| compound | case | method | remark | result |
|---|---|---|---|---|
| wurtzite-structure AlN containing 8.33 at.% calcium and 8.33 at.% germanium relative to total cations | cell and ions relaxed to zero stress, one Al₄₀Ca₄Ge₄N₄₈ SQS cell, single ferroelectric domain | r²SCAN | not checked against measurements | C11 349 GPa; C12 128 GPa; C13 106 GPa; C33 331 GPa; C44 103 GPa |
| O interstitial in amorphous InGaZnO₄ | at a site where it rests at charge 0 as a peroxide ion, with O bonded to Ga at 1.98 Å, Zn at 2.23 Å, In at 2.25 Å, and O bonded to Ga at 1.97 Å, Zn at 2.43 Å | HISS | a learned potential made the glass; not checked against measurements, and a related check on crystals missed; a single hole may be bound too weakly; one site in one model | effective correlation energy U_eff -0.33 eV |
| the fourth transition state in the aqueous cleavage of the Si-O bond of SiF3-OB(OH)3⁻ (a cluster model of borosilicate glass) by F⁻ | 3 further explicit waters, etchant at 1 mol/L, associative path; at this point: Si-O breaks | ωB97M-V/SMD//B3LYP-D4 | continuum solvation is poor at so high a charge | WBI of the Si–O bond to the leaving group 0.08; IAO net charge q(Si) of the central atom 2.02 e; q_IAO(leaving O) -0.80 e |
| the gas-phase reaction VCl3(SH) → VCl3 + SH | - | a collision-limit estimate on ωB97M(2)//PBE0-D3(BJ) | not checked against measurements | upper-bound log10 k(p→∞) at 200 °C, with k in s⁻¹ -9.9; upper-bound log10 k(p→∞) at 300 °C, with k in s⁻¹ -5.2; upper-bound log10 k(p→∞) at 400 °C, with k in s⁻¹ -1.9 |
| CH₂CCHC(CH₂)OH* -> CH₂CCHC(CH₂)O* + H* on PtSi(011) with Si termination, in the b < a < c setting | - | RPBE//rev-vdW-DF2 | not checked against measurements | surface reaction energy ΔE, each adsorbate in its own cell -0.75 eV |
| bare α-Al2O3(0001) | ordered monolayer of the carboxylic acid C9H18O2 (R-COOH → RCOO* + H*, R = octyl, H* on a surface anion), 3.41 molecules per nm², 2 per cell | optB88-vdW on rev-vdW-DF2 geometries | not checked against measurements | monolayer formation energy per molecule from the uncoated substrate and the vapor (negative values favorable) -3.26 eV |
| CH₂CH* + O* → C₂H₂* + OH* step on the (110) surface of W | - | optB88-vdW//rev-vdW-DF2 | the same calculation in rev-vdW-DF2 missed its lab check; a lower path, on which other bonds change too, may exist | reaction barrier referenced to the separately adsorbed reactants 1.40 eV |
| hydroxylated α-cristobalite SiO₂(101) with 4.9 single silanols per nm² | reaction Zn-O-H* + Hf(NMe2)4 → Zn-O-Hf(NMe2)3* + HNMe2 (next cycle's ligand exchange; following O-H* + ZnMe2 → O-ZnMe* + CH4 and then O-ZnMe* + H2O → O-Zn(OH)* + CH4; the grafted Zn is bonded to one O and one OH of the surface), 1.63 nm² surface cell | transition-state theory on HSE06-D3(BJ)//r2SCAN+rVV10 | r2SCAN+rVV10 missed its lab check on barriers; a barrierless path may exist; a lower path may exist; the products lie above the transition state | log10(k/s⁻¹) from the adsorbed state at 100 °C 8.4; log10(k/s⁻¹) from the adsorbed state at 200 °C 9.4; log10(k/s⁻¹) from the adsorbed state at 300 °C 10.0; log10(k/s⁻¹) from the adsorbed state at 400 °C 10.4 |
| NH₂* + O* → NH* + OH* step on the (111) surface of Rh | - | harmonic transition-state theory on rev-vdW-DF2 | this method missed its lab check on barriers | lg(kf/s⁻¹) at 200 °C, site-normalised, unit coverages 1.4; lg(kf/s⁻¹) at 300 °C, site-normalised, unit coverages 3.4; lg(kf/s⁻¹) at 400 °C, site-normalised, unit coverages 4.9; log10(k_rev/s⁻¹) at 300 °C, per site at unit coverages 2.9 |
| Si–N bond cleavage by aqueous OH⁻ in the silicon nitride cluster model Si(NH₂)(OH)₂-NHSiH₃ | associative attack at 1 molar etchant, with 3 more water molecules included explicitly | r2SCAN-D4/SMD//B3LYP-D4 | this method missed its lab check; probably overstates the barrier, as another protonated group would leave first; ωB97M-V's Si-N barriers are far below those from measured etch rates | ΔG‡(25 °C, largest rise from reactants or any earlier minimum) 48.8 kJ/mol; log10 of the per-bond transition state theory rate in s⁻¹ at 25 °C in 1 M etchant 4.2 |
| CrB-type ScSi | unit cell chosen so that c < a < b | r2SCAN + Boltzmann transport with electron-phonon scattering | this method missed its lab check on Hall coefficients for a constant mean free path; so anisotropic that a polycrystal's value can lie far from the mean | ordinary Hall effect (OHE) coefficient in a weak a-axis magnetic field at 295 K (negative for electrons) 0.534 ×10⁻¹⁰ m³/C; ordinary low-field Hall coefficient RH for B ∥ b at 295 K (negative for electrons) 2.49 ×10⁻¹⁰ m³/C; normal Hall coefficient at 295 K in a weak magnetic field parallel to c (negative for n-type conduction) 9.28 ×10⁻¹⁰ m³/C; low-field ordinary Hall constant at 295 K, averaged over field directions (positive if hole-like) 4.10 ×10⁻¹⁰ m³/C; phonon-limited μH at 295 K (from directional averages) 23 cm2/V·s |
| w-AlN:Sc with Sc at 8.33% of cation sites | Al₄₄Sc₄N₄₈ SQS (one configuration), (0001) film strained biaxially by -3%, homogeneous +P to -P or reverse switching through the layered hexagonal structure | r2SCAN+rVV10 | this method missed its lab check; real films switch at far lower fields | Ec,int from the path's maximum slope, forward direction 49.3 MV/cm; homogeneous-switching coercive field from the path's steepest slope, backward 49.3 MV/cm |